Relaxed structures from a DFT study of Ca on B's site at the coherent twin boundary on (111) in BAs (F-43m); a rotation twin

They can include metastable forms, forms that only their symmetry keeps from distorting, and reference structures, such as a clean host or a free molecule. Many lattices were held, and may come from another functional. Learned potentials proposed many of the starting structures, and made any amorphous part.

A periodic cell with the fault and a point defect at one site (144 As, 143 B and 1 Ca atoms, charge -1), relaxed in r2SCAN:
288
Lattice="10.1538 -5.8623 0 0 11.7246 0 0 0 33.2042" pbc="T T T"
B 8.389 -2.813 0.005
B 3.523 0.005 0.005
B 8.396 2.81 0.005
B 1.766 3.049 0.005
B 6.631 5.867 0.005
B 1.757 8.672 0.005
As 0.001 0 1.905
As 5.072 -2.928 2.065
As 8.46 -2.924 2.067
As 3.392 -0.002 2.067
As 6.77 0 2.066
As 1.695 2.938 2.067
As 5.083 2.934 2.065
As 8.457 2.926 2.067
As 0.001 5.857 2.065
As 3.385 5.862 2.066
As 6.763 5.861 2.067
As 1.698 8.788 2.067
B 6.765 -3.905 2.747
B 1.664 -0.96 2.72
B 0.001 1.921 2.72
B 3.39 1.957 2.747
B 8.492 4.903 2.72
B 0.001 7.812 2.747
B 5.08 -0.975 2.76
B 8.46 -0.976 2.76
B 6.771 1.952 2.76
B 1.696 4.886 2.76
B 5.076 4.887 2.76
B 3.385 7.814 2.76
As 6.771 -3.909 4.82
As 1.694 -0.977 4.797
As 5.079 -0.979 4.828
As 8.464 -0.975 4.828
As 0.001 1.955 4.797
As 3.385 1.954 4.82
As 6.768 1.955 4.828
As 1.692 4.887 4.828
As 5.077 4.883 4.828
As 8.462 4.885 4.797
As 0.001 7.817 4.82
As 3.388 7.817 4.828
B 8.467 -4.888 5.5
B 3.382 -1.952 5.513
B 6.771 -1.955 5.515
B 1.689 0.975 5.5
B 5.077 0.977 5.516
B 8.463 0.978 5.516
B 0.001 3.904 5.513
B 3.385 3.907 5.516
B 6.774 3.911 5.513
B 1.693 6.841 5.516
B 5.079 6.839 5.516
B 0.001 9.775 5.5
As 8.464 -4.886 7.573
As 3.385 -1.954 7.581
As 6.771 -1.955 7.584
As 1.692 0.976 7.573
As 5.077 0.977 7.584
As 8.463 0.978 7.584
As 0.001 3.908 7.581
As 3.385 3.907 7.584
As 6.771 3.908 7.582
As 1.693 6.841 7.584
As 5.08 6.839 7.584
As 0.001 9.772 7.573
B 5.078 -2.931 8.276
B 8.464 -2.933 8.273
B 0.001 0 8.27
B 3.384 0 8.273
B 6.77 0 8.275
B 1.692 2.929 8.274
B 5.078 2.932 8.276
B 8.464 2.933 8.274
B 0.001 5.862 8.276
B 3.386 5.862 8.275
B 6.773 5.863 8.274
B 1.692 8.796 8.274
As 5.078 -2.931 10.368
As 8.463 -2.932 10.366
As 0.002 0 10.364
As 3.385 0.001 10.366
As 6.771 0 10.368
As 1.694 2.93 10.366
As 5.079 2.932 10.368
As 8.464 2.932 10.367
As 0.002 5.862 10.368
As 3.386 5.863 10.368
As 6.772 5.863 10.367
As 1.693 8.794 10.367
B 8.464 -4.886 11.064
B 3.385 -1.954 11.064
B 6.771 -1.954 11.064
B 1.693 0.977 11.064
B 5.078 0.977 11.064
B 8.463 0.977 11.065
B 0.001 3.907 11.064
B 3.385 3.908 11.065
B 6.771 3.909 11.064
B 1.694 6.84 11.065
B 5.079 6.84 11.065
B 0.001 9.771 11.064
As 8.463 -4.885 13.132
As 3.386 -1.953 13.132
As 6.771 -1.954 13.132
As 1.693 0.977 13.132
As 5.078 0.977 13.132
As 8.463 0.977 13.132
As 0.001 3.908 13.131
As 3.386 3.909 13.132
As 6.771 3.909 13.132
As 1.694 6.84 13.132
As 5.078 6.84 13.132
As 0.001 9.771 13.132
B 6.771 -3.908 13.823
B 1.693 -0.977 13.824
B 5.078 -0.977 13.823
B 8.463 -0.977 13.823
B 0.001 1.954 13.824
B 3.386 1.954 13.823
B 6.77 1.955 13.823
B 1.693 4.885 13.823
B 5.078 4.886 13.823
B 8.463 4.886 13.824
B 0.001 7.817 13.823
B 3.386 7.817 13.823
As 6.77 -3.908 15.894
As 1.693 -0.977 15.895
As 5.077 -0.977 15.894
As 8.462 -0.977 15.894
As 0.001 1.955 15.894
As 3.386 1.955 15.894
As 6.77 1.955 15.894
As 1.693 4.886 15.894
As 5.078 4.886 15.894
As 8.462 4.886 15.895
As 0.001 7.816 15.894
As 3.385 7.817 15.894
B 5.077 -2.931 16.586
B 8.462 -2.931 16.586
B 0.001 0 16.586
B 3.385 0.001 16.586
B 6.77 0 16.586
B 1.693 2.931 16.586
B 5.078 2.932 16.586
B 8.462 2.931 16.586
B 0 5.862 16.586
B 3.385 5.863 16.586
B 6.77 5.863 16.586
B 1.693 8.794 16.586
As 5.076 -2.93 18.657
As 8.461 -2.931 18.657
As 0 0 18.658
As 3.385 0.001 18.657
As 6.769 0.001 18.657
As 1.693 2.931 18.657
As 5.078 2.932 18.657
As 8.462 2.931 18.657
As 0 5.862 18.657
As 3.385 5.863 18.657
As 6.769 5.863 18.657
As 1.692 8.794 18.657
B 8.461 -4.885 19.349
B 3.384 -1.953 19.349
B 6.768 -1.954 19.348
B 1.692 0.977 19.349
B 5.077 0.978 19.348
B 8.462 0.977 19.348
B 0 3.907 19.349
B 3.385 3.908 19.348
B 6.77 3.909 19.349
B 1.692 6.839 19.348
B 5.077 6.84 19.348
B 0 9.771 19.349
As 8.461 -4.885 21.421
As 3.383 -1.953 21.42
As 6.768 -1.954 21.419
As 1.692 0.978 21.421
As 5.077 0.979 21.419
As 8.462 0.977 21.419
As 0 3.907 21.42
As 3.385 3.909 21.419
As 6.77 3.91 21.421
As 1.691 6.839 21.419
As 5.076 6.841 21.419
As 0 9.771 21.421
B 6.769 -3.908 22.112
B 1.69 -0.976 22.113
B 5.076 -0.975 22.108
B 8.46 -0.978 22.108
B -0.001 1.953 22.113
B 3.384 1.955 22.112
B 6.771 1.954 22.109
B 1.693 4.884 22.109
B 5.077 4.888 22.109
B 8.462 4.886 22.113
B -0.001 7.817 22.112
B 3.382 7.816 22.109
As 6.768 -3.907 24.183
As 1.691 -0.976 24.184
As 5.075 -0.974 24.178
As 8.46 -0.979 24.178
As 0 1.953 24.184
As 3.385 1.955 24.183
As 6.772 1.955 24.178
As 1.693 4.883 24.178
As 5.078 4.889 24.178
As 8.462 4.887 24.184
As 0 7.816 24.183
As 3.381 7.817 24.178
B 5.07 -2.927 24.862
B 8.462 -2.931 24.875
B -0.001 0 24.883
B 3.383 0 24.875
B 6.769 0 24.872
B 1.69 2.931 24.875
B 5.083 2.936 24.862
B 8.461 2.933 24.875
B 0 5.855 24.862
B 3.384 5.863 24.872
B 6.77 5.862 24.875
B 1.692 8.796 24.875
As 5.062 -2.922 26.949
As 5.091 2.94 26.949
As 0 5.847 26.949
As 8.456 -2.933 26.97
As 0 0 26.983
As 3.385 0.006 26.97
As 6.769 0.001 26.967
As 1.697 2.93 26.971
As 8.466 2.928 26.971
As 3.384 5.863 26.967
As 6.768 5.869 26.971
As 1.687 8.791 26.971
B 6.744 -3.893 27.637
B 3.41 1.969 27.637
B 0 7.788 27.637
B 1.689 -0.974 27.68
B 5.073 -0.974 27.661
B 8.461 -0.981 27.661
B 0 1.951 27.679
B 6.773 1.956 27.661
B 1.693 4.882 27.661
B 5.08 4.889 27.661
B 8.465 4.888 27.68
B 3.38 7.819 27.661
As 6.727 -3.884 29.695
As 5.076 -0.97 29.733
As 8.455 -0.981 29.733
As 3.426 1.978 29.695
As 6.775 1.951 29.733
As 1.698 4.882 29.733
As 5.077 4.893 29.733
As 0 7.769 29.695
As 3.378 7.814 29.733
As 1.708 -0.986 29.761
As 0 1.973 29.761
As 8.445 4.876 29.761
B 8.363 -4.828 30.419
B 3.396 -1.961 30.438
B 6.758 -1.942 30.427
B 1.791 1.034 30.419
B 5.092 0.981 30.427
B 8.457 0.962 30.427
B 0 3.923 30.437
B 3.396 3.92 30.427
B 6.757 3.902 30.438
B 1.697 6.825 30.427
B 5.061 6.844 30.427
B 0 9.657 30.419
Ca 0.001 0.001 32.114
As 8.038 -4.64 32.474
As 3.383 -1.953 32.512
As 6.72 -1.891 32.509
As 8.432 0.904 32.51
As 5.156 0.989 32.51
As 2.117 1.223 32.473
As 0 3.906 32.512
As 6.771 3.91 32.512
As 3.434 3.971 32.509
As 1.722 6.766 32.51
As 4.998 6.851 32.509
As 0 9.282 32.474
B 5.068 -2.926 33.192
B 6.77 0 33.197
B 5.086 2.937 33.192
B 0 5.852 33.193
B 3.385 5.863 33.197

A periodic cell with the fault and a point defect at one site (144 As, 143 B and 1 Ca atoms, charge -1), relaxed in r2SCAN:
288
Lattice="10.1538 -5.8623 0 0 11.7246 0 0 0 33.2042" pbc="T T T"
Ca 0.353 11.516 0.617
As 5.069 -2.926 2.044
As 8.449 -2.919 2.041
As 3.375 0.019 2.042
As 6.76 0.003 2.049
As 10.144 0.001 2.046
As 1.694 2.942 2.032
As 5.071 2.94 2.046
As 8.454 2.925 2.032
As 3.378 5.87 2.049
As 6.753 5.868 2.041
As 1.672 8.793 2.041
B 6.763 -3.904 2.747
B 5.066 -0.975 2.743
B 3.377 1.967 2.748
B 6.758 1.959 2.744
B 10.14 1.955 2.748
B 1.683 4.894 2.744
B 3.378 7.826 2.743
B 10.145 -3.806 2.812
B 1.74 -1.004 2.846
B 8.45 -0.971 2.751
B 8.37 4.844 2.812
B 5.067 4.893 2.751
As 10.108 -5.835 3.095
As 6.755 -3.899 4.827
As 5.07 -0.976 4.829
As 8.452 -0.959 4.833
As 3.376 1.964 4.829
As 6.749 1.957 4.83
As 10.141 1.958 4.829
As 1.68 4.902 4.83
As 5.058 4.885 4.833
As 3.381 7.823 4.829
As 10.143 -3.812 4.905
As 1.741 -1.004 4.914
As 8.374 4.848 4.905
B 8.437 -4.87 5.539
B 6.764 -1.944 5.517
B 1.692 0.998 5.543
B 5.064 0.977 5.517
B 8.444 0.989 5.52
B 3.366 3.919 5.52
B 10.137 3.9 5.542
B 5.067 6.84 5.517
B 1.687 6.852 5.517
B 3.421 -1.974 5.577
B 10.143 -1.881 5.583
B 6.702 3.882 5.582
As 8.445 -4.875 7.603
As 3.397 -1.96 7.624
As 6.761 -1.948 7.593
As 10.144 -1.919 7.627
As 1.688 0.989 7.605
As 5.066 0.981 7.593
As 8.45 0.986 7.595
As 3.372 3.914 7.595
As 6.735 3.9 7.627
As 10.142 3.907 7.605
As 1.684 6.848 7.593
As 5.068 6.843 7.593
B 10.144 -5.856 8.285
B 5.081 -2.933 8.306
B 8.453 -2.918 8.294
B 3.38 0.002 8.294
B 6.76 0.006 8.286
B 10.145 0.024 8.308
B 1.681 2.946 8.297
B 5.053 2.929 8.308
B 8.444 2.935 8.297
B 3.375 5.869 8.286
B 6.754 5.864 8.294
B 1.689 8.797 8.294
As 10.146 -5.857 10.378
As 5.077 -2.931 10.389
As 8.454 -2.923 10.383
As 3.38 0.004 10.383
As 6.762 0.005 10.38
As 10.147 0.015 10.391
As 1.685 2.939 10.385
As 5.061 2.931 10.391
As 8.452 2.935 10.385
As 3.377 5.867 10.38
As 6.759 5.866 10.383
As 1.687 8.797 10.383
B 8.454 -4.88 11.075
B 3.381 -1.951 11.077
B 6.764 -1.948 11.081
B 10.147 -1.945 11.077
B 1.686 0.982 11.075
B 5.07 0.979 11.082
B 8.452 0.983 11.082
B 3.375 3.914 11.082
B 6.759 3.911 11.078
B 10.147 3.913 11.075
B 1.688 6.846 11.081
B 5.07 6.841 11.081
As 8.457 -4.882 13.139
As 3.381 -1.951 13.141
As 6.766 -1.949 13.143
As 10.149 -1.949 13.142
As 1.688 0.98 13.14
As 5.073 0.979 13.144
As 8.455 0.981 13.144
As 3.379 3.913 13.144
As 6.764 3.912 13.142
As 10.149 3.912 13.14
As 1.689 6.844 13.144
As 5.072 6.842 13.143
B 6.765 -3.905 13.829
B 10.149 -3.905 13.828
B 1.688 -0.974 13.829
B 5.073 -0.974 13.831
B 8.458 -0.973 13.832
B 3.38 1.957 13.829
B 6.764 1.958 13.832
B 10.15 1.958 13.829
B 1.687 4.889 13.832
B 5.072 4.888 13.832
B 8.457 4.889 13.828
B 3.381 7.82 13.832
As 6.768 -3.906 15.896
As 10.152 -3.906 15.896
As 1.691 -0.975 15.897
As 5.075 -0.975 15.898
As 8.46 -0.975 15.898
As 3.382 1.956 15.897
As 6.767 1.956 15.898
As 10.152 1.957 15.897
As 1.69 4.888 15.898
As 5.075 4.887 15.898
As 8.46 4.887 15.896
As 3.383 7.819 15.898
B 10.152 -5.861 16.585
B 5.075 -2.93 16.585
B 8.46 -2.93 16.585
B 3.383 0.001 16.586
B 6.768 0.002 16.585
B 10.152 0.002 16.586
B 1.69 2.933 16.585
B 5.075 2.933 16.586
B 8.46 2.933 16.585
B 3.383 5.864 16.586
B 6.768 5.864 16.585
B 1.691 8.796 16.585
As 5.078 -2.931 18.652
As 8.462 -2.931 18.652
As 0.001 0 18.653
As 3.385 0 18.653
As 6.77 0 18.653
As 1.693 2.931 18.653
As 5.078 2.931 18.653
As 8.462 2.932 18.653
As 0.001 5.863 18.653
As 3.385 5.863 18.653
As 6.77 5.863 18.652
As 1.693 8.794 18.653
B 8.462 -4.885 19.341
B 3.386 -1.954 19.341
B 6.77 -1.955 19.339
B 1.693 0.977 19.341
B 5.078 0.977 19.341
B 8.463 0.977 19.339
B 0.001 3.908 19.34
B 3.386 3.908 19.34
B 6.77 3.908 19.34
B 1.693 6.84 19.341
B 5.078 6.84 19.339
B 0.001 9.771 19.341
As 8.465 -4.886 21.409
As 3.388 -1.955 21.409
As 6.772 -1.956 21.406
As 1.696 0.976 21.409
As 5.08 0.975 21.408
As 8.465 0.975 21.406
As 0.003 3.906 21.408
As 3.389 3.907 21.406
As 6.773 3.907 21.408
As 1.696 6.838 21.408
As 5.081 6.839 21.406
As 0.003 9.769 21.409
B 6.772 -3.91 22.095
B 1.696 -0.978 22.097
B 5.081 -0.979 22.095
B 8.463 -0.98 22.092
B 0.003 1.952 22.097
B 3.389 1.953 22.095
B 6.774 1.951 22.092
B 1.698 4.883 22.092
B 5.081 4.886 22.092
B 8.465 4.884 22.097
B 0.004 7.814 22.095
B 3.389 7.814 22.095
As 6.774 -3.91 24.163
As 1.698 -0.98 24.164
As 5.084 -0.98 24.162
As 8.464 -0.983 24.157
As 0.005 1.951 24.164
As 3.393 1.953 24.162
As 6.778 1.951 24.157
As 1.7 4.88 24.157
As 5.084 4.886 24.157
As 8.467 4.883 24.164
As 0.006 7.81 24.162
As 3.391 7.813 24.162
B 3.393 -0.003 24.849
B 5.092 2.934 24.839
B 8.467 2.927 24.85
B 0.005 5.848 24.839
B 1.7 8.788 24.849
B 5.081 -2.933 24.853
B 8.465 -2.934 24.852
B 0.006 -0.003 24.855
B 6.775 -0.003 24.852
B 1.699 2.928 24.85
B 3.39 5.859 24.852
B 6.774 5.861 24.851
As 5.082 -2.934 26.944
As 8.465 -2.937 26.942
As 0.007 -0.004 26.947
As 3.398 -0.001 26.937
As 6.777 -0.005 26.946
As 1.706 2.926 26.94
As 5.101 2.937 26.922
As 8.473 2.922 26.94
As 0.007 5.838 26.922
As 3.393 5.858 26.946
As 6.776 5.863 26.942
As 1.7 8.783 26.937
B 6.771 -3.909 27.638
B 1.704 -0.984 27.629
B 5.084 -0.98 27.64
B 8.468 -0.986 27.637
B 0.006 1.954 27.638
B 3.422 1.966 27.599
B 6.781 1.951 27.636
B 1.701 4.877 27.636
B 5.088 4.885 27.637
B 8.464 4.881 27.637
B 0.009 7.778 27.598
B 3.391 7.812 27.64
As 3.425 1.968 29.647
As 0.009 7.773 29.646
As 6.78 -3.914 29.707
As 1.698 -0.981 29.693
As 5.083 -0.981 29.712
As 8.465 -0.988 29.709
As 6.781 1.95 29.709
As 0.005 1.951 29.705
As 1.702 4.877 29.709
As 5.088 4.888 29.709
As 8.467 4.882 29.705
As 3.391 7.812 29.711
B 1.749 1.009 30.296
B 0.001 9.705 30.294
B 8.462 -4.886 30.414
B 3.386 -1.955 30.394
B 6.771 -1.961 30.404
B 5.09 0.976 30.396
B 8.468 0.963 30.393
B 0.007 3.904 30.401
B 3.401 3.909 30.394
B 6.776 3.905 30.401
B 1.7 6.828 30.396
B 5.085 6.841 30.404
As 1.884 1.141 32.298
As 10.108 3.656 32.295
As 8.444 -4.875 32.483
As 10.152 -1.958 32.479
As 3.37 -1.946 32.47
As 6.755 -1.95 32.484
As 8.442 0.927 32.479
As 5.114 0.978 32.482
As 3.418 3.95 32.48
As 6.772 3.912 32.479
As 1.711 6.806 32.482
As 5.066 6.85 32.484
B 3.419 0.037 33.133
B 8.433 2.857 33.139
B 1.743 2.993 33.139
B 1.678 8.745 33.132
B 5.066 -2.925 33.168
B 8.433 -2.926 33.158
B 6.769 -0.021 33.169
B 5.084 2.935 33.168
B 0.001 5.855 33.168
B 3.403 5.873 33.169
B 6.751 5.885 33.158

A periodic cell with the fault and a point defect at one site (144 As, 143 B and 1 Ca atoms, charge -1), relaxed in r2SCAN:
288
Lattice="10.1538 -5.8623 0 0 11.7246 0 0 0 33.2042" pbc="T T T"
B 1.715 3.033 -0.002
Ca 0.825 -0.054 0.089
As 1.653 8.808 2.049
As 8.444 -2.925 2.059
As 3.362 0.018 2.062
As 6.758 -0.001 2.059
As 10.139 0.001 2.054
As 1.666 2.93 2.073
As 5.069 2.945 2.056
As 8.435 2.93 2.06
As 3.37 5.879 2.06
As 6.75 5.866 2.061
As 5.058 8.798 2.055
As 10.022 5.881 2.425
B 5.057 -0.977 2.75
B 8.444 -0.976 2.759
B 3.372 1.971 2.751
B 6.75 1.953 2.757
B 10.128 1.957 2.75
B 1.675 4.893 2.754
B 5.057 4.9 2.756
B 3.358 7.835 2.751
B 6.752 7.822 2.753
B 1.65 10.759 2.82
B 10.116 -3.862 2.853
B 8.362 4.85 2.861
As 5.057 -0.974 4.831
As 8.447 -0.968 4.836
As 3.366 1.962 4.829
As 6.745 1.957 4.836
As 10.133 1.96 4.827
As 1.673 4.896 4.834
As 5.055 4.89 4.835
As 3.365 7.829 4.83
As 6.749 7.823 4.828
As 10.13 -3.857 4.891
As 8.392 4.861 4.897
As 1.693 10.743 4.866
B 6.753 -1.947 5.52
B 1.674 0.989 5.531
B 5.056 0.98 5.522
B 8.441 0.984 5.523
B 3.364 3.916 5.522
B 10.129 3.909 5.532
B 1.674 6.85 5.52
B 5.056 6.846 5.52
B 8.434 6.845 5.537
B 10.136 -1.919 5.567
B 6.718 3.896 5.573
B 3.378 9.771 5.55
As 6.753 -1.949 7.592
As 10.137 -1.931 7.618
As 1.678 0.984 7.598
As 5.057 0.98 7.595
As 8.444 0.984 7.595
As 3.365 3.913 7.595
As 6.733 3.902 7.621
As 10.136 3.909 7.599
As 1.675 6.847 7.593
As 5.059 6.845 7.592
As 8.439 6.845 7.602
As 3.377 9.771 7.608
B 8.444 -2.922 8.291
B 3.37 0.003 8.291
B 6.752 0.005 8.285
B 10.137 0.016 8.301
B 1.675 2.94 8.291
B 5.048 2.929 8.303
B 8.44 2.935 8.292
B 3.367 5.868 8.285
B 6.747 5.865 8.292
B 10.137 5.867 8.285
B 1.678 8.798 8.29
B 5.066 8.796 8.294
As 8.448 -2.926 10.381
As 3.372 0.003 10.38
As 6.756 0.004 10.378
As 10.141 0.01 10.386
As 1.68 2.936 10.381
As 5.058 2.931 10.387
As 8.448 2.934 10.381
As 3.372 5.866 10.377
As 6.754 5.866 10.381
As 10.141 5.866 10.377
As 1.681 8.797 10.38
As 5.067 8.796 10.382
B 6.757 -1.95 11.076
B 10.141 -1.948 11.074
B 1.68 0.98 11.073
B 5.064 0.978 11.078
B 8.448 0.981 11.077
B 3.37 3.913 11.078
B 6.754 3.91 11.075
B 10.141 3.912 11.073
B 1.682 6.844 11.077
B 5.064 6.842 11.076
B 8.449 6.843 11.073
B 3.374 9.773 11.074
As 6.761 -1.951 13.139
As 10.146 -1.951 13.139
As 1.684 0.979 13.138
As 5.069 0.978 13.141
As 8.452 0.98 13.14
As 3.375 3.912 13.141
As 6.76 3.91 13.139
As 10.146 3.911 13.138
As 1.685 6.842 13.14
As 5.068 6.841 13.14
As 8.453 6.842 13.137
As 3.377 9.773 13.139
B 10.146 -3.906 13.827
B 5.069 -0.975 13.829
B 8.454 -0.975 13.828
B 3.376 1.956 13.827
B 6.761 1.956 13.829
B 10.146 1.956 13.827
B 1.684 4.888 13.829
B 5.069 4.887 13.828
B 8.454 4.887 13.827
B 3.377 7.819 13.828
B 6.762 7.818 13.827
B 1.685 10.749 13.827
As 10.15 -3.908 15.894
As 5.073 -0.976 15.895
As 8.458 -0.976 15.895
As 3.38 1.955 15.895
As 6.765 1.955 15.895
As 10.15 1.955 15.895
As 1.688 4.886 15.895
As 5.073 4.886 15.895
As 8.458 4.886 15.894
As 3.381 7.817 15.895
As 6.765 7.817 15.894
As 1.688 10.748 15.895
B 8.458 -2.931 16.583
B 3.381 0 16.584
B 6.766 0 16.583
B 10.151 0 16.583
B 1.689 2.931 16.584
B 5.073 2.932 16.583
B 8.458 2.932 16.583
B 3.381 5.863 16.583
B 6.766 5.863 16.583
B 10.15 5.863 16.583
B 1.689 8.794 16.584
B 5.073 8.794 16.583
As 5.077 -2.931 18.65
As 8.462 -2.932 18.651
As 0 -0.001 18.652
As 3.384 -0.001 18.652
As 6.77 -0.001 18.651
As 1.693 2.93 18.652
As 5.077 2.93 18.651
As 8.462 2.931 18.651
As 0.001 5.861 18.651
As 3.385 5.862 18.651
As 6.77 5.862 18.651
As 1.692 8.793 18.652
B 8.462 -4.886 19.34
B 3.385 -1.955 19.34
B 6.77 -1.956 19.338
B 1.693 0.976 19.341
B 5.078 0.976 19.339
B 8.463 0.976 19.338
B 0.001 3.907 19.34
B 3.386 3.907 19.339
B 6.77 3.907 19.339
B 1.693 6.839 19.339
B 5.078 6.84 19.338
B 0 9.77 19.34
As 8.465 -4.887 21.408
As 3.388 -1.956 21.409
As 6.773 -1.957 21.405
As 1.697 0.975 21.409
As 5.082 0.975 21.407
As 8.467 0.974 21.405
As 0.004 3.905 21.408
As 3.39 3.906 21.406
As 6.774 3.907 21.407
As 1.697 6.838 21.406
As 5.081 6.839 21.405
As 0.004 9.768 21.409
B 6.773 -3.91 22.095
B 1.696 -0.98 22.097
B 5.083 -0.98 22.094
B 8.465 -0.981 22.092
B 6.777 1.95 22.091
B 0.004 1.951 22.096
B 3.39 1.952 22.095
B 1.699 4.883 22.092
B 5.082 4.887 22.091
B 8.467 4.883 22.097
B 0.005 7.813 22.095
B 3.39 7.814 22.095
As 6.776 -3.91 24.163
As 1.699 -0.981 24.164
As 5.086 -0.981 24.161
As 8.467 -0.983 24.158
As 0.007 1.951 24.164
As 3.397 1.953 24.162
As 6.783 1.95 24.155
As 1.702 4.881 24.157
As 5.087 4.888 24.156
As 8.47 4.883 24.165
As 0.009 7.81 24.162
As 3.393 7.813 24.162
B 3.394 -0.007 24.848
B 1.699 2.93 24.847
B 5.1 2.936 24.833
B 0.007 5.849 24.841
B 5.083 -2.934 24.853
B 8.468 -2.934 24.853
B 0.008 -0.003 24.858
B 6.778 -0.003 24.853
B 8.472 2.927 24.851
B 3.393 5.859 24.854
B 6.778 5.861 24.853
B 1.702 8.787 24.851
As 5.087 -2.933 26.944
As 8.47 -2.936 26.945
As 3.4 -0.003 26.936
As 6.782 -0.004 26.947
As 1.71 2.928 26.935
As 5.113 2.942 26.913
As 8.479 2.923 26.941
As 0.011 5.839 26.926
As 3.397 5.859 26.948
As 6.781 5.863 26.945
As 1.704 8.782 26.942
As 0.009 -0.003 26.952
B 6.775 -3.907 27.639
B 5.088 -0.98 27.64
B 8.472 -0.986 27.642
B 0.013 1.955 27.641
B 3.434 1.97 27.566
B 6.789 1.953 27.634
B 1.705 4.878 27.638
B 5.093 4.886 27.638
B 8.468 4.88 27.644
B 0.014 7.78 27.607
B 3.398 7.813 27.644
B 1.703 10.74 27.637
As 3.431 1.971 29.612
As 6.781 -3.913 29.708
As 10.151 -3.914 29.712
As 5.093 -0.98 29.712
As 8.471 -0.991 29.718
As 6.79 1.95 29.708
As 1.706 4.882 29.712
As 5.091 4.891 29.713
As 8.466 4.882 29.714
As 0.009 7.772 29.659
As 3.397 7.812 29.718
As 1.688 10.724 29.709
B 1.721 0.984 30.284
B 10.14 3.83 30.334
B 8.454 -4.881 30.418
B 3.393 -1.953 30.398
B 6.777 -1.964 30.411
B 5.105 0.975 30.389
B 8.474 0.959 30.404
B 0.015 3.902 30.411
B 3.401 3.921 30.396
B 6.777 3.904 30.409
B 1.705 6.833 30.403
B 5.094 6.845 30.412
As 2.464 1.468 32.119
As 10.057 3.639 32.354
As 8.514 -4.889 32.492
As 6.77 -1.957 32.495
As 10.146 -1.955 32.492
As 8.465 0.923 32.494
As 5.187 0.978 32.489
As 6.776 3.918 32.491
As 3.427 4 32.505
As 1.73 6.819 32.49
As 5.109 6.861 32.496
As 3.379 9.77 32.474
B 1.662 8.751 33.148
B 5.081 -2.921 33.181
B 8.444 -2.941 33.171
B 3.507 0.014 33.167
B 6.819 -0.037 33.185
B 8.403 2.843 33.177
B 5.093 2.949 33.184
B 0.023 5.859 33.178
B 3.435 5.918 33.189
B 6.806 5.884 33.176
